TASK on r2SCAN geometries gives heavily tellurium-doped β-Ga2O3 (C2/m) with dopants occupying 4.17% of the gallium sites (1.6×10²¹ atoms/cm³) (r2SCAN cell dimensions of the dopant-free crystal, periodic neutral dopants on 6-coordinate sites with O ligands, local point group m, spin-orbit effects excluded) (remark: not checked against measurements; another form is close in energy, and other methods may prefer it) a shift of the valence band edge on doping (aligned at the host's cores) of -0.032 eV, a spectral weight kept by the valence band edge of 92 %, a share of the valence band edge on Te of 0.1 % and a spin splitting of the valence band edge (minority minus majority) of 0.015 eV.

DFT (r2SCAN) predicts that the polar Pca2₁ phase of ZrO2 with 6.25 cat.% Nb and N on 3.12% of anion sites (0 GPa, one Zr30Nb2O62N2 quasirandom supercell, spatially uniform +P to −P switching, cross-plane oxygen motion through Pbcm) (remark: the same calculation in r2SCAN+rVV10 missed its lab check; real films switch at far lower fields) has an intrinsic coercive field from the path's steepest slope (forward) of 14.3 MV/cm and an intrinsic coercive field from the path's steepest slope (backward) of 13.7 MV/cm.

r2SCAN with a full core hole predicts that an O atom (neighbours In at 2.19 Å (which has 5 O), In at 2.25 Å (5 O), In at 2.29 Å (5 O), In at 2.32 Å (6 O); 1.68 Å from the defect) at an O vacancy (charge +2; the missing O was bonded to 4 In; nearest metals In at 2.0 Å, In at 2.3 Å, In at 2.5 Å, In at 2.6 Å and In at 3.1 Å) in amorphous In-Ga-Zn oxide (In:Ga:Zn = 4:1:1) (1 eV broadening, energy scale calibrated to ZnO's measured peak) (remark: not checked against measurements; a learned potential made the glass; includes a lasting rearrangement of the glass) has a peak cross-section of the O K-edge absorption (1st of 3 peaks) of 1.24 Mb, a peak cross-section of the O K-edge absorption (2nd of 3 peaks) of 0.69 Mb and a peak cross-section of the O K-edge absorption (3rd of 3 peaks) of 0.44 Mb.

DFT (r2SCAN) predicts that an In atom (with a share of the trapped electrons; neighbours O at 2.16, 2.16, 2.26 and 2.54 Å; nearest metal Ga at 2.67 Å; 1.78 Å from the defect) at an O vacancy holding one H (charge -1; as H on metal; the missing O was bonded to 1 In and 2 Ga; nearest metals In at 1.8 Å, Ga at 1.8 Å, Ga at 2.4 Å, Zn at 2.8 Å and In at 2.9 Å) in amorphous In-Ga-Zn oxide (In:Ga:Zn = 2:3:1) (remark: such values missed their lab check, which had only other elements; a learned potential made the glass; metals trap two of the electrons, and in HSE06 such forms are almost never as stable as charge +1) has a quadrupole coupling C_Q of ¹¹⁵In of -392 MHz and a field-gradient asymmetry η of 0.36.

RPBE on rescaled r2SCAN geometries predicts that O bound to the Nb vacancy in NbB2 (space group No. 191) (O coordinated by 2 B, vacancy formation energy included, O from H2O releasing H2, removed Nb referenced to elemental Nb) (remark: not checked against measurements; the real crystal is probably full of vacancies, unlike this ideal one) has a solution energy (without zero-point energy) of 4.51 eV and a solution energy (with zero-point energy from r2SCAN) of 4.34 eV.

LDA on r2SCAN+rVV10 geometries gives a free-standing 6-cation-layer (0001) slab of hexagonal P-3m1 La2O3 (subsurface-doped with 1 Sc for La per 53 Å² cell (second cation layer), 2×2, clean, cell for indices 3.9 × 3.9 × 6.1 Å) (remark: not checked against measurements) a solution energy (taking up bixbyite Sc2O3 and giving off hexagonal La2O3) of 0.849 eV per Sc and a change on doping in the vacuum-level step (face near the dopants minus far face) of 0.13 eV.

rev-vdW-DF2 predicts that the band of the bend of OH bonded to two Hf (the lower in wavenumber of 2 such; one mode per cell) at the reacting site before the step O-H* + GaEt3 → O-GaEt2* + C2H6 on hydroxylated monoclinic HfO2(-111), with 2.3 terminal OH and 2.3 bridging OH per nm² (1.3 nm² cell) (remark: not checked against measurements) has an infrared intensity (per cell, field normal to the surface) of 29 km/mol.

r2SCAN+rVV10 predicts that the band of the scissor of NH2 bonded to Hf (one mode per cell) at the reacting site before the step N-Hf(NH2)(NEtMe)2* + NH3 → N-Hf(NH2)2(NEtMe)* + HNEtMe (earlier: Hf(NEtMe)4 binds at N-H and loses NEtMe as HNEtMe, then NH3 replaces the grafted group's NEtMe with NH2, releasing HNEtMe) on β-Si3N4(0001) with 6.0 NH2 and 6.0 NH per nm² (1.5 nm² cell) (remark: not checked against measurements) has an infrared intensity (per cell, field normal to the surface) of 3.6 km/mol.

HISS gives Pd on Al's site in wurtzite AlN (space group P63mc) (net spin 3 μB at charge 0 and 2 μB at charge -1) (remark: such values missed their lab check) an emission width at 0 K (electron capture at charge 0) of 0.54 eV and an emission width at 0 K (hole capture at charge -1) of 0.51 eV.

rev-vdW-DF2 on r2SCAN+rVV10 geometries gives the reaction B-O + HCl → B-Cl + H-O of one molecule with one B-O bond in boron-doped amorphous silica (4 B per 15 Si, Si30B8O72 supercell) (one scissile bond (1.36 Å, chosen for a low TS), attacked B center bound to 3 O, leaving-group O to 1 B and 1 Si at 138° to the scissile bond) (remark: the same calculation in r2SCAN+rVV10 missed its lab check on reaction energies; the glass is a bond-switching model; the attacked bond doesn't fully break) a reaction energy (from the free gas and the empty glass, negative if favourable) of 0.01 eV.

ωB97M-V/SMD//B3LYP-D4 with no outer waters predicts that the aqueous species Cr(C2H7NO)(C2H8NO)(OH)(H2O)2³⁺ (octahedral, quartet, ligand bound by 2 alcohol OH and 1 amine N, protonated at amine N and coordinated alcohol O ×2; ligand, in any protonation state: ethanolamine) has an intrinsic atomic orbital charge on Cr of 1.52 e, an intrinsic atomic orbital charge on the C2H8NO ligand of 1.08 e, an intrinsic atomic orbital charge on the C2H7NO ligand of 0.48 e, a mean intrinsic atomic orbital charge per water ligand of 0.20 e, an intrinsic atomic orbital charge on the hydroxide ligand of -0.48 e and an intrinsic atomic orbital charge on the most positive H of 0.449 e.

ωB97X-D3(BJ) predicts that the transition state for conversion of SiCl3NH2 and NH3 into SiCl2(NH2)2 and HCl by homogeneous vapor-phase protonolysis (reaction path with spin multiplicity 1) has a magnitude of the imaginary frequency of 146 cm-1 and a total Hirshfeld charge on the first reactant's atoms of -0.32 e.

r2SCAN+rVV10 gives a C atom (bonded to 3 H and N; C-N 1.46 Å) of intact adsorbed Zr(NMe2)4 on bare monoclinic ZrO2(-111) (coverage 0.75 per nm²) (remark: at best metastable, as a reacted form is lower) a shortest bond length C-H of 1.10 Å, a longest bond length C-H of 1.11 Å and a height above the adsorbate-free surface's top heavy atom of 1.3 Å.

RPBE//r2SCAN+rVV10 gives the etch step (*Si)2SiI2 + I2(g) → (*Si)SiI3 + *SiI (I2 breaking the Si-Si back bond; once the site has reacted with 1 HI) on (111) surface of silicon with every outermost atom terminated by a single hydrogen atom (periodic slab with a lateral area of 1.15 nm²) (remark: r2SCAN+rVV10 missed its lab check on barriers; a lower path may exist; other bonds change too; the saddle covers only part of the step) an activation barrier (from the adsorbed state) of 2.16 eV, a transition-state energy (relative to the separated reactants) of 2.19 eV, a reverse barrier (from an intermediate) of 0.31 eV and an overall barrier (largest rise from any state to a later one) of 2.19 eV.

DFT (LDA) predicts that an antiparallel CdI2-type ZnCl2 bilayer along the AbC AcB → AbC BaC sliding path (bottom-up stacking notation, uppercase anions) (remark: not checked against measurements) has a lattice constant (fixed at the lone layer's) of 3.465 Å, a change in the electrostatic potential step (vacuum above minus below) of -3.1 mV, a switchable 2D polarization (half the magnitude of the change in the vertical dipole per area) of 0.014 pC/m, a sliding barrier of 8.45 meV per unit cell, a sliding barrier per area of 0.812 meV/Å² and a peak interlayer shear stress of 206 MPa.

r2SCAN ΔSCF on r2SCAN+rVV10 geometries gives a C atom (bonded to 3 H and C) of intact adsorbed Si(nPr)(OMe)3 on bare Ru(0001) slab (adsorbate coverage of 0.63 per nm²) (remark: its lab check passed, but had no case like this) a core-level C 1s binding energy (from the Fermi level, calibrated to one measured line) of 284.51 eV.

ωB97X-D3(BJ) predicts that the prereaction complex for the ligand exchange Pt(CH2CHCH2)2(g) + Ga(CH3)3(g) → Pt(CH2CHCH2)(CH3)(g) + Ga(CH2CHCH2)(CH3)2(g) (multiplicity = 1) has a Ga-C distance (bond that the reaction forms) of 3.34 Å and a Ga-C Mayer bond order (bond that the reaction forms) of 0.03.

DFT (r2SCAN) gives N on Se's site next to N on Se's site in 2H-WSe2 (space group P63/mmc) (2H polytype, at the measured lattice, charge 0, Cs symmetry, local vibrational mode: the 4th highest of 8, shared by the defect's N and N) a harmonic wavenumber of 567 cm-1 and a harmonic wavenumber (¹⁵N in place of ¹⁴N at both of the defect's N) of 548 cm-1.

r2SCAN+rVV10//rev-vdW-DF2 predicts that the reaction AlH3(N(CH3)3)* → AlH2(N(CH3)3)* + H* on Ir(111) precovered with 3.1 acac per nm² (1.61 nm² cell, acac: acetylacetonate) (remark: the same calculation in rev-vdW-DF2 missed its lab check on clean surfaces' barriers; the layer has a lower arrangement that the search missed; the layer rearranges into a higher form than its reference, and a lower one may exist; the search may have missed a lower arrangement of the layer; any barrier to entering the layer is left out) has an energy of the transition state relative to the gas-phase reactant of -3.81 eV.

rev-vdW-DF2 gives the band of the O-H stretch of weakly hydrogen-bonded OH bonded to Si (one mode per cell) at the reacting site after the step Zn-O-H* + Hf(NMe2)4 → Zn-O-Hf(NMe2)3* + HNMe2 (earlier: ZnMe2 binds at O-H and loses Me as CH4, then H2O replaces the grafted group's Me with OH, releasing CH4) on α-cristobalite SiO2(101) with 4.9 single silanols per nm² (1.6 nm² cell) (remark: the product may have lower forms) a mean length of the stretching bonds of 0.985 Å.

rev-vdW-DF2 predicts that CH2NCH2_ads → CH2NCH_ads + H_ads on aluminum-terminated Ni2Al3(10-11) (remark: not checked against measurements) has a reaction energy (each species adsorbed separately) of 0.10 eV.

DFT (PBEsol) gives polar orthorhombic (Pca21) Hf0.5Zr0.5O2 with Ba on 6.25% of the cation sites and compensating vacancies on 3.12% of the O sites (clamped to the polar phase's (001) plane at +2% biaxial strain, in its own lowest orientation, one quasi-random Hf15Zr15Ba2O62 cell) (remark: not checked against measurements) a calculated band gap (counting any defect levels) of 3.72 eV.

r2SCAN+rVV10//rev-vdW-DF2 gives the reaction Al(CH3)(Cp)* → Al(Cp)* + CH3* on Al/Ru-terminated RuAl(110) (remark: the same calculation in rev-vdW-DF2 missed its lab check; an adsorbate's ring lies on the surface, and has nearly left its metal; the slab's lower magnetic state isn't used) an activation barrier from the adsorbed reactant of 0.54 eV.

ωB97M-V/SMD//B3LYP-D4 gives the Si–N bond-breaking reaction of Si(NH2)2(OH)-N(SiH3)2 (a cluster representing silicon nitride) with F⁻ and NH4⁺ in water (3 extra explicit H2O, [preassociated etchant] = 1 M, associative mechanism) (remark: this method missed its lab check) a Gibbs energy of the third intermediate relative to the separated reactants (adduct, 25 °C) of -29.9 kJ/mol, a Gibbs energy of the fourth transition state relative to the separated reactants (2 H transfers, 25 °C) of 44.6 kJ/mol, a Gibbs energy of the fourth intermediate relative to the separated reactants (adduct, 25 °C) of 31.5 kJ/mol, a Gibbs energy of the fifth transition state relative to the separated reactants (Si-N breaks, 25 °C) of 32.9 kJ/mol and a Gibbs energy of the product complex relative to the separated reactants (25 °C) of -38.1 kJ/mol.